DFT results

| formula | symmetry | case | functional | remark | surface energy σ [J/m^2] |
|---|---|---|---|---|---|
| NiRhP | No. 189 | (10-10) face, 5.1 Å thick film | optB88-vdW | doubtful: it includes the strain energy of another functional's geometry | 1.65 |